Calculated properties

LDA predicts that AgAu3Ti2 [P4mm, tetragonal] (remark: doubtful: it includes the strain energy of another functional's geometry) has an E_form of -0.39 eV/atom.